Calculated properties

| Crystal | Space group | Case | Method | Remark | Density of states within about 0.4 eV of the Fermi energy [states/eV per atom] |
|---|---|---|---|---|---|
| Ge3OTi5 | P6_3/mcm, no. 193 | neutral Ge vacancy, 36-atom host supercell | r2SCAN | doubtful: the average over energy may be far from the value at the Fermi level itself, and can even change the other way | 0.606 |